When a nanosheet of Sc2Se2Te is calculated with PBE+SOC (remark: without LO-TO splitting), the highest zone-center phonon frequency is 264 cm⁻¹.
When GeInSr (Pnma) is calculated with MACE-MPA-0 (machine-learned potential) (remark: without LO-TO splitting), the highest zone-center phonon frequency is 136 cm⁻¹.